DFT results

crystal  symmetry  system  functional  remark  result
AgCu  R-3m  (11-20) surface, 8.3 Å film  GGA-PBEsol  doubtful  mean density of states in a window of roughly ±0.2 eV centred on E_F 0.322 states/eV per atom
Be2SnSiP4  I-4  -  r2SCAN+rVV10  -  directional harmonic mean hole mass ⟨1/m_h*⟩⁻¹ 0.269 m₀
MnFe3PtNi3  P4mm  -  HSE  -  mean density of states in a window of roughly ±0.2 eV centred on E_F 0.361 states/eV per atom; spin polarisation of the electronic states near the Fermi level -39.32 %; maximum site-projected spin moment 3.998 μ_B
WMo3S2Te6  Cm  neutral vacancy on the tellurium sublattice (site 5 of 6), 24-atom cell  DFT-LDA  doubtful  M_tot per cell 0.186 μ_B; maximum site-projected spin moment 0.070 μ_B
FeCuBi2O6  R3  neutral vacancy on the copper sublattice, 40-atom cell, from the pure elements  r²SCAN  not the ground state; doubtful  E_f 2.12 eV
AuAg4  I4/mmm  (101) surface plane, 8.5 Å film  HSE  doubtful  work function φ 4.17 eV
Ta3Mo  P21/m  (100) surface plane, 10.6 Å film  HSE  -  work function φ 3.85 eV
AgAu2VSe4  P-42m  -  AM05+U  doubtful: the cell and its end members may not have kept one structure  E_mix (ref. Au3VSe4 and Ag3VSe4, both P-43m) 0.096 meV per atom
TiMo3S2Te6  Pm  bismuth on the molybdenum site (next to 2 S and 4 Te), 1 in 6  SevenNet-0 (machine-learned potential)  doubtful: it includes the strain energy of another functional's geometry  ΔE_sub 1.77 eV
CuCN2  Cmcm  (100) surface plane, 7.4 Å film  GGA-PBEsol  -  γ_surf 0.72 J/m²
Ba2NiZn  R3m  -  HSE  -  mean density of states in a window of roughly ±0.2 eV centred on E_F 0.595 states/eV per atom; ⟨v_F⟩ 3.774 10⁵ m/s
Cs2MoF5  P4/mmm  neutral F vacancy (5-fold site), 32-atom cell  HSE  -  calculated largest energy gap near the Fermi level 2.693 eV; calculated HOMO-LUMO energy gap ΔE_HL 2.693 eV; M_tot per cell 1 μ_B; maximum site-projected spin moment 3.050 μ_B